Calculations on a phosphorus substitutional on oxygen in tetragonal rutile tin(IV) oxide (M_tot = 1 μ_B at q = +4, M_tot = 0 μ_B at q = +3) with DD-r2SCAN + one-dimensional multiphonon theory with HSE06 coupling (remark: it has rearranged away from the named sites; one charge is never the lowest (negative U); the same atoms are lower as another defect; an unsure charge correction; from an extrapolated curve; near or past the s-wave limit, so it only shows fast capture; such values missed their lab check badly, and real capture can be far faster) yield a direct multiphonon-emission cross section for conduction-band electron capture at 300 K, q = +4 of 1.6e-12 cm².
Calculations on a selenium substitutional on sulfur in wurtzite cadmium monosulfide (each chemical potential set to the energy per atom of the pure element) with rev-vdW-DF2 with HSE06 band edges (remark: not checked against measurements) yield an E_form (EF at midgap) of 0.22 eV and a most stable charge state with the Fermi level at midgap of 0.00 e.
With HSE06+D3(BJ), we obtain for a near-interfacial O vacancy in the am-Al2O3/SnO(001) heterostructure (z = 6.1 Å into a-Al2O3 (z = 0 at interface 2), bonding neighbors: 3 Al) (remark: one site in one model; one charge is only metastable; not converged with the cell's size; a lower structure may be missing; this method missed its lab check; includes rebonding) a ΔQ (+2/0) of 11.6 amu^½ Å.
Calculations on the reaction (CH3)2NNH2* → N(CH3)2* + NH2* on Mo(110) precovered with 2.3 (Cp) per nm² (1.75 nm² cell) with RPBE//rev-vdW-DF2 (remark: any barrier to entering the layer is left out) yield a TS energy vs. gas-phase reactant of 0.76 eV.
With TASK on r2SCAN geometries, we obtain for AlP (F-43m) with Ge on 1.56% of the Al sites (3.8×10²⁰ cm⁻³) (periodic array of neutral dopants, at the undoped r2SCAN lattice, no spin-orbit coupling) (remark: the same calculation in HSE06 missed its lab check; dopant states pin the Fermi level, so the carrier count is an estimate) an optical mass m_opt of the unperturbed host bands filled to the same electron concentration of 0.337 m₀ and an unscreened intraband plasma energy ħω_p of the dopant-free host with the Fermi level rigidly shifted to the same electron density of 0.598 eV.
With TASK, we obtain for a vacant S site near the amorphous SiO2/monolayer MoS2 interface (1.5 Å into the 2D MoS2 monolayer from interface 1, 3 Mo nearest neighbours) (remark: one site in one model; a broken-symmetry spin state; the same calculation in HSE06 missed its lab check) an effective correlation energy U (negative for negative-U behavior), charge state 0 of 1.59 eV.
With ωB97X-D3(BJ), we obtain for an intermediate of the gas-phase protolysis Pt(MeCp)(CH3)2I + HI → Pt(MeCp)(CH3)I2 + CH4 (singlet, whose only reacting bonds are the old Pt-C and the new H-C) a H-C internuclear distance for the bond formed in going from reactants to products of 1.15 Å and a Mayer bond order (MBO) of the H–C bond created during the reaction of 0.71.
With rev-vdW-DF2, we obtain for the band of the O-H stretch of OH bonded to Ga (one mode per cell) at the reacting site after the step O-MoO2Cl* + H2O → O-MoO2(OH)* + HCl (earlier: MoO2Cl2 binds at O-H and loses Cl as HCl) on a-InGaZnO4 surface at a coverage of 6.9 OH/nm² (simulation cell of 1.2 nm²) (remark: one small patch, and a learned potential made the glass; the product may have lower forms) a mean bond length ⟨r⟩ of the stretching bonds of 0.973 Å.
With HSE06 on r2SCAN geometries, we obtain for the recoil ejection of HfBr2 from the surface of amorphous HfO2 with 6.7 OH per nm², then with OH replaced by Br at 6.7 per nm² (collective outward surface-normal kick of HfBr2, 2 Hf-O and 1 Hf-Br substrate bonds, Hf 2.07 Å below the highest atom, 1.19 nm² cell, 0 K) (remark: not checked against measurements; may be of another electronic state than r2SCAN's; a learned potential made the glass) a frozen-fragment dissociation energy for loss of neutral HfBr2 of 11.54 eV.
With PBEsol on HSE06 geometries, we obtain for a lithium substitutional on magnesium neighboring a magnesium vacancy defect in magnesium monoxide (MgO) (charge 0, spin 1/2, about C2v symmetry, nucleus: Mg with 6 O at 2.02 to 2.32 Å, 2.32 Å from the atom with the most spin, mean of 4 alike) (remark: the isotropic part lacks core polarization) an A_iso(²⁵Mg) of 0.64 MHz and a ²⁵Mg axial hyperfine parameter b (A∥ = a + 2b) of -0.16 MHz.
Calculations on phosphorus at the coincidence-lattice interface between the (111) face of Rh and the (001) face of TiN (solute occupying the most open Rh site, one per 1.00 nm², surface cells matched 16:11, rotated by 4.3°, TiN strained 2.4% and -0.8%) with DFT (r2SCAN) (remark: not checked against measurements; an idealized interface, with no sites tried inside the TiN) yield a segregation energy ΔE_seg from a bulk Rh substitutional site (negative if bound) of -0.31 eV.
Calculations on a platinum substitutional on zinc in zinc monoxide (ZnO) (M_tot = 0 μ_B at q = 0, M_tot = 1 μ_B at q = -1, metastable state at q = 0) with HISS yield a ΔQ (0/-1) of 3.19 amu^½ Å and a peak atomic displacement for the 0/-1 charge-state pair of 0.24 Å.
Calculations on an unsupported (111) nanosheet comprising 6 cationic layers of orthorhombic Pca21-ZrO2 (P ∥ c, 1 × (OH⁻ at +P, H⁺ at −P), 2 La_Zr + 1 V_O per 46 Å² cell, dopants mid-film) with r2SCAN on r2SCAN+rVV10 geometries (remark: not checked against measurements; the doped film is only metastable; sensitive to the arrangement of H; its sign can depend on which middle layer the dopants took) yield a dopant-induced shift in the vacuum-level step ΔE_vac (P+ surface minus P− surface) of 0.30 eV.
Calculations on H-capped Ge(110) (H:Ge = 1:1 in the top layer) carrying 8.8 adsorbed O per nm² (cell area 1.36 nm²) with r2SCAN+rVV10 (remark: from a provisional projection) yield an average back-bond ICOHP to Ge before surface modification (bonds that stay intact, surface Ge that receives 1 added O) of -5.32 eV and a mean ICOHP per intact Ge–Ge back bond in the modified surface, surface Ge carrying 1 added O of -5.27 eV.
With RPBE, we obtain for a single H atom adsorbed on Ir(110) (remark: the same calculation in r2SCAN+rVV10 missed its lab check on barriers) an Ed (hopping, easiest direction) of 0.122 eV and an activation energy for adatom hopping in the second easiest direction of 0.415 eV.
With optB88-vdW//rev-vdW-DF2, we obtain for the reaction Pt(PF3)* → Pt* + PF3* on Si-terminated PtSi(011) (axes b < a < c) precovered with 12.7 Pt per nm² (A = 1.58 nm²) (remark: the same calculation in rev-vdW-DF2 missed its lab check on clean surfaces' barriers; the surface itself rearranges; the layer rearranges into a lower form than its reference; an adsorbed state may be short-lived; the layer has a lower arrangement that the search missed; the barrier may be far too high, as the path may not begin at the reactant's lowest pose; counts from the reactant's rearranged layer; the top may be too high, as its layer is in a higher form than the reactant's; the layer is metastable; only an estimate, as no saddle converged) an activation energy (Ea) relative to the adsorbed reactant state of 0.56 eV.
Calculations on an interstitial H atom close to the interface of amorphous Al2O3 with single-layer MoS2 (host a-Al2O3, depth from interface 1: 2.4 Å, bonded neighbors: 1 O at q = +1, 1 H at q = -1) with HISS (remark: one site in one model; one charge is only metastable; its depth differs with its charge; the same calculation in HSE06 missed its lab check) yield an E(+1/0) − Ev, 1L-MoS2 of 4.65 eV.
Calculations on a Ge dangling bond (backed by two Si and one Ge) near the interface of SiO2 on relaxed Si0.75Ge0.25(001) (1.4 Å into the Si0.75Ge0.25 from interface 1, total charge +1, reaction: Ge-H + H in a bond of the channel → bare Ge + H2) with r2SCAN + harmonic transition-state theory (remark: one path at one site in one model; only H's modes are counted; no tunnelling; the same calculation in HSE06 missed its lab check) yield a reverse H/D kinetic isotope effect at 125 °C of 3.0 and a reverse H/D kinetic isotope effect at 400 °C of 2.4.
With DFT (r2SCAN), we obtain for a Ti atom (bonded to 6 N at 2.01 to 2.26 Å; bonded to the added N; in the electrode's outer plane) at N on O's site (2.1 Å into the amorphous Al2O3 from the electrode's outer plane) in a stack of amorphous Al2O3 sandwiched between TiN(001) electrodes (remark: one small model of the interface; the stack has a lower, rebuilt form) a titanium net charge from Bader partitioning of the ground-state density of 1.95 e.
With DFT (PBEsol), we obtain for the band of the symmetric C-H stretch of CH3 bonded to N (one mode per cell) at the reacting site after the step (O)2Hf(NEtMe)2* + H2O → (O)2Hf(NEtMe)(OH)* + HNEtMe (earlier: Hf(NEtMe)4 binds at O-H and loses NEtMe as HNEtMe, then the grafted group loses NEtMe as HNEtMe to another O-H) on amorphous SiO2 with 4.1 OH per nm² (1.5 nm² cell) (remark: such values missed their lab check in r2SCAN+rVV10; one small patch, and a learned potential made the glass; the product may have lower forms) a harmonic vibrational frequency of 2893 cm-1.
With r2SCAN on HSE06 geometries, we obtain for a cadmium substitutional on silicon in 4H-carborundum in P63mc, hexagonal (4H polytype, charge -1, spin 1/2, on the hexagonal site of Si, about C1 symmetry, nucleus: C with 4 Si at 1.87 to 1.89 Å, 6.41 Å from the atom with the most spin) an integrated spin magnetization in the atom's Voronoi volume of 0.051 electrons.
Calculations on a nitrogen substitutional on oxygen neighboring a lanthanum vacancy defect in rhombohedral lanthanum aluminium oxide in R-3c, rhombohedral (lowest-energy structure taken separately for each charge) with hybrid DFT (HSE06) (remark: rough, as the host's stress is far from linear; the supercell may bias an open shell's anisotropy; not checked against measurements) yield a formation energy shift per percent of tensile biaxial (001) strain, q = -3, at EF = EV of 5 meV/%, a strain derivative of the defect formation energy for uniaxial stress along [100] (tensile strain positive), charge state -3, EF at the VBM, minimum over defect orientations of -42 meV/% and an upper limit over orientations of the formation energy vs. tensile strain slope, uniaxial stress along [100], charge -3, Fermi energy at the valence band edge of 23 meV/%.
Calculations on a Ga atom (bonded to 4 O; 3.82 Å from the defect) at an O vacancy holding one H (charge -1; as H on metal; the missing O was bonded to 1 Ga and 2 Zn; nearest metals Zn at 1.5 Å, Zn at 2.1 Å, Ga at 2.7 Å, Ga at 2.9 Å and Ga at 3.4 Å) in amorphous oxide of Ga and Zn in the atomic ratio 1:1 with LAK on r2SCAN geometries (remark: such values missed their lab check; a learned potential made the glass; metals trap two of the electrons) yield a C_Q(⁷¹Ga) of 14.4 MHz.
Calculations on gaseous AsHF2 (name: difluoroarsine) with G0W0@ωB97X-D3(BJ)//ωB97X-D3(BJ) yield a binding energy of occupied level 7, counted from the highest, with levels of like energy grouped of 17.1 eV.
With PBEsol at r2SCAN's lattice, we obtain for an aluminum substitutional on titanium neighboring a nitrogen substitutional on oxygen in anatase titanium(IV) oxide in I41/amd, tetragonal (charge +1, C1 but nearly Cs symmetry, local vibrational mode: the only one, mainly a stretch of O-N) (remark: its lab check passed, but had no case like this) a harmonic frequency of 1181 cm-1.
With ωB97M-V/C-PCM//B3LYP-D4, we obtain for the reaction SiF3-SiH2F + HF2⁻ (Si-Si cleavage, aqueous, Si cluster model) (3 additional explicit water molecules, 1 M etchant, associative pathway, not the lowest path found) (remark: this method missed its lab check) a ΔG‡(25 °C, largest rise from reactants or any earlier minimum) of 69.1 kJ/mol.
With r2SCAN-D4/SMD//B3LYP-D4 with no outer waters, we obtain for the aqueous conversion of [Fe(C7H5O2)(H2O)5]²⁺ (octahedral, sextet, ligand bound by 1 carboxyl O) to [Fe(C7H6O2)(OH)(H2O)4]²⁺ (octahedral, sextet, ligand bound by 1 carboxyl O, protonated at carboxyl O) (balanced by liquid water; ligand, in any protonation state: benzoate) (remark: not checked against measurements) a ΔG°(25 °C) of 1.3 kJ/mol.
Calculations on a boron substitutional on aluminum neighboring a beryllium substitutional on aluminum in aluminium nitride (AlN) (lowest-energy structure taken separately for each charge) with DD-r2SCAN (remark: not checked against measurements) yield a relaxation volume in charge state 0 of -11.0 Å3, a slope of the defect formation energy versus biaxial strain in the (001) plane (tensile positive) for charge state 0 of 205 meV/%, a minimum ∂E_form/∂ε over orientations, uniaxial tension along [100] with lateral relaxation, charge state 0 of 35 meV/% and a dE_f/dε for uniaxial stress ∥ [100] (ε > 0 in tension, q = 0, max. over orientations) of 107 meV/%.
Calculations on an N vacancy near the interface of HfO2 on GaN(0001) (0.9 Å into the GaN from interface 2, the N face, (000-1), of GaN against HfO2, at a site bonded to 3 Ga + 1 Hf, Fermi level at the VBM of GaN, against N2 molecules) with hybrid DFT (HSE06) (remark: one site in one model; not checked against measurements) yield a formation energy (q = +1) of 0.69 eV, a formation energy (q = 0) of 3.56 eV, a formation energy (q = -1) of 6.21 eV, a formation energy (q = -2) of 9.97 eV and a formation energy (q = -3) of 13.35 eV.
With DD-RSH-CAM, we obtain for an indium substitutional on cadmium in cubic Cd1 Mg3 Te4 in P-43m, cubic (chemically ordered alloy) (remark: a charge may not be stable; this method missed its lab check on levels) a zero-phonon line for hole capture in charge state 0 of 2.59 eV, a lattice relaxation energy for hole capture by the 0 charge state of 0.54 eV, an average phonon energy ⟨ħω⟩ for hole trapping at a defect of charge 0 of 18 meV, a lower bound to the Huang-Rhys S factor for hole capture at a centre in charge state 0 of 29.5, a classical barrier for nonradiative hole capture in charge state 0 of 1.92 eV and an emission maximum assuming radiative hole capture by a center of charge 0 of 2.04 eV.
With RPBE ΔSCF on r2SCAN+rVV10 geometries, we obtain for a surface Al atom (bonded to 9 Al, and to Si of the adsorbate; 0.2 Å above the adsorbate-free surface's top heavy atom) beside the adsorbed product of the step SiH3(NiPr2) → SiH3* + NiPr2* on bare Al(111) (coverage 0.91 per nm²) (remark: its lab check passed, but had no case like this; the product may have lower forms) an Al 2p3/2 BE (vs. EF, one-point calibration to experiment) of 72.55 eV and an aluminum 2p3/2 core-electron binding energy shift (ΔCEBE) from the same level in the substrate of -0.09 eV.
With r2SCAN+rVV10, we obtain for the etch reaction 1/2 Al2O3(s) + 3 iPrOH(g) → Al(OiPr)3(g) + 1.5 H2O(g) of crystalline Al2O3 in R-3c an overall reaction energy per removed atom of 2.40 eV.